crystal  space group  system  method  remark  result
interstitial O near the interface of Al2O3 on GaN(0001)  -  2.9 Å into the amorphous Al2O3 from interface 2, the N face, (000-1), of GaN against Al2O3, bonded to 2 Al + 1 O at charge 0, bonded to 4 Al at charge -2  HSE06  one site in one model; a metastable level; its depth differs with its charge; this method missed its lab check; includes rebonding  ΔQ = (Σ mi ΔR_i²)^½ between charge states 0 and -1 15.9 amu^½ Å
clean TiN(100)  -  surface Ti atom (bonded to 5 N, and to O of the adsorbate; 0.1 Å above the adsorbate-free surface's top heavy atom) beside intact adsorbed SOCl2, surface coverage 0.86 nm⁻²  r2SCAN on r2SCAN+rVV10 geometries  partly dissociated, with a bond stretched by over 18%; at best metastable, as a reacted form is lower  Bader effective charge of titanium in the ground state 1.97 e; Bader charge on core-ionised Ti, counting the hole's positive charge 1.60 e
AlAs  F-43m  under a constant hydrostatic pressure of 4 GPa, in shear on (111) along [11-2], other stresses relaxed, stress and strain counted from the hydrostatic state  r2SCAN  not checked against measurements  τ_ideal (true shear stress, first peak) 5.85 GPa; engineering shear strain γm corresponding to the stress maximum 38.5 %
Ba:HfO2 in the antipolar Pbca phase, 6.25 cation% Ba, with compensating V_O on 3.12% of O sites  -  +2% biaxial strain relative to the polar phase's (111) plane, lowest-energy orientation for this phase, one Hf30Ba2O62 SQS cell  PBEsol  not checked against measurements  pseudocubic lattice parameter, shortest axis 5.036 Å; intermediate-length cell edge in the pseudocubic setting 5.151 Å; largest of the three pseudocubic cell lengths 5.310 Å
epitaxial Al0.25Ga0.75As on GaAs(001) with no misfit strain relaxation  -  Ga on As's site (charge 0; spin moment 2 μB; 4.9 Å into the Al0.25Ga0.75As from the interface; nearest its centre are Ga at 0.0 Å, Ga at 2.4 Å and Ga at 2.5 Å) in a stack  PBEsol on HSE06 geometries  atoms' shifts narrowly missed their lab check; one small model of the interface; the alloy is an ordered stand-in  defect-induced Ga 2p BE shift in the initial-state approximation (one atom, 2.4 Å from the defect center) -0.48 eV; defect-induced Ga 2p BE shift without final-state effects (mean of 2 atoms 2.5 Å from the defect center) -0.16 eV; defect-induced Al 2p BE shift in the initial-state approximation (one atom, 2.6 Å from the defect center) -0.20 eV; defect-induced initial-state As 3d binding-energy shift averaged over 3 atoms 4.0 Å from the defect center (lower-valued of 2 site types at that distance) -0.12 eV; mean defect-induced chemical shift of the arsenic 3d binding energy (initial state, 6 atoms, higher-valued of 2 environments at 4.0 Å from the defect centre) 0.03 eV; defect-induced As 3d BE shift without final-state effects (mean of 3 atoms 4.1 Å from the defect center) -0.03 eV
hafnon (HfSiO4)  -  B atom occupying a Si lattice site (BSi), total magnetic moment 2 μB for q = +1 and 1 μB for q = 0  HSE06 + one-dimensional multiphonon theory  the same atoms are lower as another defect; from an extrapolated curve; such values missed their lab check badly, and real capture can be far faster  direct MPE hole capture cross section at 300 K (initial charge 0) 4.4e-15 cm²; direct MPE hole capture cross section at 150 K (initial charge 0) 4.5e-15 cm²; direct MPE hole capture cross section at 450 K (initial charge 0) 4.4e-15 cm²; hole trapping coefficient at 300 K via direct multiphonon emission, trap charge state 0 prior to capture 2.7e-08 cm³/s; activation energy of the hole capture cross section near 300 K for charge state 0 0.00 eV
bare α-Al2O3(0001)  -  W atom (in Cl2OW; bonded to O and 2 Cl, and to 2 O of the surface) of reacted WOCl4 (split into Cl2OW (on Al and O) and 2 × Cl (on Al)), coverage 0.73 per nm²  r2SCAN ΔSCF on r2SCAN+rVV10 geometries  not checked against measurements; other products may be lower; less sure, as electrons probably drifted into a level that the hole pulls down; less sure for a transition metal in a compound  W 4f7/2 CLS (ref. W bonded to O and 4 Cl in WOCl4 gas) -2.14 eV; screening contribution to the W 4f7/2 CLS with respect to W bonded to O and 4 Cl in WOCl4(g) -0.97 eV
diamond cubic Si  Fd-3m  Sb on Si's site next to interstitial C, net spin 1 μB at charge 0 and 0 μB at charge -1  HSE06  -  ΔQ in the one-dimensional configuration coordinate diagram (0/-1) 3.32 amu^½ Å; ΔR_max between charge states 0 and -1 0.26 Å
aniline adsorbed on α-cristobalite SiO2(101) with 4.9 NH2 per nm²  -  coverage 0.61 per nm², intact  r2SCAN+rVV10  the surface is metastable, as it has a lower form  shortest hydrogen bond donated by the adsorbate's N-H group, H···O distance 2.17 Å
amorphous oxide of Ga and Zn in the atomic ratio 1:1  -  Zn atom (bonded to 4 O; 2.22 Å from the defect) at interstitial H (charge -1; as a hydroxyl; nearest metals Zn at 2.2 Å, Zn at 2.4 Å, Ga at 2.5 Å, Ga at 3.0 Å and Ga at 3.0 Å)  LAK on r2SCAN geometries  such values missed their lab check; a learned potential made the glass; metals trap two of the electrons; includes a lasting rearrangement of the glass  ⁶⁷Zn quadrupole coupling constant (C_Q) 38.5 MHz
uncharged 180° wall between polar domains in SnS-structured monolayer GeS  -  at -2% strain along the armchair axis with the other axis held, started on a row with an upper metal, two walls per 6 cells  LDA  not checked against measurements; the wall may be at a saddle, and functionals differ widely  σDW (negative if stripe domains are more stable) 34.92 meV/Å; max. polar off-centering between DWs divided by the monodomain value 0.42
wurtzite GaN  P63mc  Li on Ga's site next to Sc on Ga's site, charge -2, Cs symmetry, local vibrational mode: the 7th highest of 9, in a phonon gap  r2SCAN  its lab check passed, but had no case like this  harmonic wavenumber ν̃ 431 cm^-1; harmonic vibrational wavenumber after ⁷Li → ⁶Li substitution of the defect Li atom 438 cm^-1
low-density a-InGaZnO4 (ρ = 5.24 g/cm³)  -  O atom (neighbours Ga at 1.87 Å (which has 4 O), In at 2.03 Å (5 O), In at 2.19 Å (5 O); 2.39 Å from the defect) at an O vacancy (charge +2; the missing O was bonded to 1 In and 2 Zn; nearest metals Zn at 2.2 Å, In at 2.4 Å, Zn at 3.0 Å, Ga at 3.1 Å and Ga at 3.2 Å), convolved with a 1 eV broadening function, energies calibrated on the observed peak of ZnO  r2SCAN with a full core hole  not checked against measurements; a learned potential made the glass  O K-edge XANES peak height (absolute cross section, peak 1 of 2) 0.75 Mb; maximum cross-section σ_max of O K-edge absorption peak 2 of 2 0.81 Mb
initially bare Rh(111), after adsorbing 16.1 S per nm²  -  0.75 nm² cell  RPBE//r2SCAN+rVV10  a rebuilt layer, which a real surface needn't reach; r2SCAN+rVV10 missed its lab check on level shifts; r2SCAN+rVV10's magnetism here may be an artefact  work function Φ 4.95 eV; work function change upon surface modification -0.04 eV
polar orthorhombic (Pca21) ZrO2 with Al on 3.12% of the cation sites and H on 1.56% of the anion sites  -  stress-free, one quasi-random Zr31AlO63H cell  PBEsol  not checked against measurements  polycrystalline bulk modulus in the Hill approximation 201 GPa; VRH shear modulus 100 GPa
β-Si3N4(0001) with 6.0 NH2 and 6.0 NH per nm²  -  C atom (in C12H29N3Ta; bonded to N and 3 C) of the adsorbed product of the step N-H* + Ta(NtBu)(NEt2)3 → N-Ta(NtBu)(NEt2)2* + HNEt2, coverage 0.67 per nm²  r2SCAN+rVV10  the product may have lower forms  bond length d(C-N) 1.45 Å; d_min(C–C) 1.53 Å; maximum C–C bond length 1.54 Å; vertical position with respect to the top non-H surface atom prior to adsorption 3.3 Å
bare Ru(0001)  -  surface Ru atom (bonded to 9 Ru, and to Cl of the adsorbate; level with the adsorbate-free surface's top heavy atom; one of 2 alike) beside intact adsorbed SiMe2Cl2, coverage 0.99 per nm²  PBEsol ΔSCF on r2SCAN+rVV10 geometries  its lab check passed, but had no case like this; at best metastable, as a reacted form is lower  Ru 3d5/2 core-level binding energy (CLBE, Fermi-level reference, aligned to one measured peak) 279.73 eV; ruthenium 3d5/2 core-electron binding energy shift (ΔCEBE) from the same level in the substrate -0.26 eV
amorphous oxide of In and Zn in the atomic ratio 5:1  -  In atom (bonded to 6 O; to 5 O without the defect; 3.84 Å from the defect) at an O vacancy holding one H (charge -1; as H on metal; the missing O was bonded to 3 In; nearest metals In at 1.7 Å, In at 2.0 Å, In at 2.3 Å, In at 2.9 Å and Zn at 3.4 Å)  r2SCAN  such values missed their lab check, which had only other elements; a learned potential made the glass; the structure isn't a minimum in HSE06; it may ionize in a larger cell; metals trap two of the electrons, and in HSE06 such forms are almost never as stable as charge +1  ¹¹⁵In NQCC (C_Q) -168 MHz; quadrupole asymmetry parameter η 0.81
amorphous oxide of In and Zn in the atomic ratio 1:5  -  Zn atom (bonded to 4 O; 3.75 Å from the defect) at interstitial H (charge -1; as H on metal; nearest metals In at 1.8 Å, Zn at 1.8 Å, Zn at 2.8 Å, Zn at 2.9 Å and Zn at 3.0 Å)  r2SCAN  not checked against measurements; a learned potential made the glass; usually not the lowest form at this charge; without the cell's charged background, about 0.2 eV higher per unit of positive charge; with the core hole its sign may differ  initial-state chemical shift of the Zn 1s binding energy from its mean in the defect-free film -0.21 eV; initial-state chemical shift of the Zn 1s XPS binding energy from the same atom's defect-free value -0.10 eV
missing oxygen atom in amorphous In-Ga oxide with an In-to-Ga atomic ratio of 1:2  -  sample average  DD-PBE0 + transition-state theory with r2SCAN prefactors  a learned potential made the glass; not checked against measurements  log10(D [cm²/s]) (q = +2, T = 100 °C) -22.0
hydroxylated m-HfO2(-111) surface with terminal OH, bridging OH and H2O coverages of 2.3, 2.3 and 2.3 nm⁻²  -  S atom (in SH; bonded to H, and to Hf of the surface; accepting 2 H bonds from O) of reacted H2S (split into SH (on Hf) and H (on O)), surface coverage 0.76 nm⁻²  HSE06 ΔSCF on r2SCAN+rVV10 geometries  its lab check passed, but had no case like this; other products may be lower  S 2p3/2 binding energy (referenced to the vacuum level of the adsorbate-free surface, calibrated to one measured line) 166.34 eV
the reaction Ir(EtCp)(chd)* → Ir(cyclo[C(CHCH3)CHCHCHCH])(chd)* + H* on Ir(211) precovered with 7.7 CO per nm²  -  1.82 nm² cell, chd: 1,3-cyclohexadiene  rev-vdW-DF2  this method missed its lab check on clean surfaces' barriers; an adsorbate's ring lies on the surface, and has nearly left its metal; the barrier may be far too high, as the path may not begin at the reactant's lowest pose  activation barrier relative to the adsorbed reactant 1.43 eV
Ni2Al3  P-3m1  D5₁₃ lattice, pulled along [0001], other five stress components held at zero  r2SCAN  -  effective elastic modulus of the slowest sound wave at tensile strain ε = 17.5% 26.0 GPa
the reaction acac* + CH3CH2OH* → Hacac* + CH3CH2O* on Cu(111)  -  Hacac: acetylacetone (enol), acac: acetylacetonate  harmonic transition-state theory on rev-vdW-DF2  this method missed its lab check on barriers  log10 of the backward rate constant in site⁻¹ s⁻¹ at 300 °C and unit coverages 10.3
the aqueous oxidation of the Si-Ge bond of SiF3-Ge(GeH3)3 (a cluster model of SiGe) by HO2⁻  -  3 further explicit waters, etchant at 1 mol/L, multistep oxidation  LC-ωPBE-D3(BJ)/SMD//B3LYP-D4  this method missed its lab check  Gibbs free energy of the reactant complex relative to the separated reactants at 25 °C 22.3 kJ mol⁻¹; Gibbs free energy of the intermediate (adduct) relative to the separated reactants at 25 °C -47.6 kJ mol⁻¹; Gibbs free energy of TS2 (Ge–O bond formation, Si–Ge and O–O bond cleavage, H transfer) relative to the separated reactants at 25 °C 7.7 kJ mol⁻¹; Gibbs energy ΔG of the post-reactive complex relative to the reactants at infinite separation (25 °C) -503.0 kJ mol⁻¹
non-crystalline In–Ga–Zn oxide with [In]:[Ga]:[Zn] = 1:1:2  -  O atom (bonded to 1 In, 1 Ga and 1 Zn; 3.42 Å from the defect) at an O vacancy holding two H (charge +2; as one H on metal and a hydroxyl; the missing O was bonded to 1 Ga and 2 Zn; nearest metals Ga at 1.9 Å, Zn at 2.0 Å, Zn at 2.5 Å, Ga at 3.3 Å and Zn at 3.4 Å)  HSE06 on r2SCAN geometries  such values missed their lab check; a learned potential made the glass  C_Q (e²qQ/h) of ¹⁷O 3.88 MHz
ordered Hf0.5Zr0.5O2  Cmmm  Sr atom occupying a Hf lattice site (SrHf)  HSE06  -  d_min(Sr–O), q = +1 2.25 Å; off-centre displacement of the Sr atom at charge +1 0.46 Å; d_min(Sr–O), q = -2 2.29 Å; off-centre displacement of the Sr atom at charge -2 0.01 Å
Pt  Fm-3m  one sulfur atom captured by a single vacancy, S coordination: 8 Pt, incl. E_f(vacancy), S source: H2S, H2 released  RPBE on rescaled r2SCAN geometries  not checked against measurements; run without spin, though r2SCAN would give the crystal moments  dissolution energy neglecting zero-point vibrations 1.46 eV; E_sol incl. r2SCAN ZPE 1.38 eV
Cl diffusion along the Σ17 (530)[001] symmetric tilt grain boundary in bcc Mo  -  -  RPBE  the same calculation in r2SCAN missed its lab check  Q along [001] (formation + migration) 1.47 eV; Q along [3-50] (formation + migration) 2.16 eV; activation energy difference relative to bulk diffusion, along the easiest direction -1.52 eV; lowest grain-boundary diffusion activation energy relative to bulk, including the segregation energy -3.29 eV
gaseous GaCl(PH3)  -  name: chloro(phosphine)gallium  binary-encounter-Bethe (BEB) theory on G0W0 levels//ωB97X-D3(BJ)  not checked against measurements  kiz (Maxwellian, Te = 2 eV) 5.1e-16 m³/s; kiz (Maxwellian, Te = 3 eV) 3.8e-15 m³/s; kiz (Maxwellian, Te = 5 eV) 2.2e-14 m³/s; kiz (Maxwellian, Te = 10 eV) 1e-13 m³/s
gas-phase ligand-exchange reaction AlHF2 + BH3 → AlH2F + BH2F  -  -  collision-limit rate theory on r2SCAN-D4//ωB97X-D3(BJ)  not checked against measurements; no saddle was found, and the real rate may be far lower; the pair may be trapped as a complex  log10 of an upper limit on the rate constant (cm³ molecule⁻¹ s⁻¹) at 100 °C in the high-pressure limit -13.8; log10 of an upper limit on the rate constant (cm³ molecule⁻¹ s⁻¹) at 200 °C in the high-pressure limit -12.7; log10 of an upper limit on the rate constant (cm³ molecule⁻¹ s⁻¹) at 300 °C in the high-pressure limit -12.0; log10 of an upper limit on the rate constant (cm³ molecule⁻¹ s⁻¹) at 400 °C in the high-pressure limit -11.5
bare bixbyite Y2O3(111)  -  surface O atom (bonded to H and 3 Y; 0.2 Å above the adsorbate-free surface's top heavy atom) beside reacted EtOH (split into C2H5O (on Y) and H (on O)), coverage 0.52 per nm²  HSE06 ΔSCF on r2SCAN+rVV10 geometries  its lab check passed, but had no case like this; other products may be lower  O 1s binding energy (referenced to the vacuum level of the adsorbate-free surface, calibrated to one measured line) 536.46 eV; oxygen 1s core-electron binding energy shift (ΔCEBE) from the same level in the substrate 2.71 eV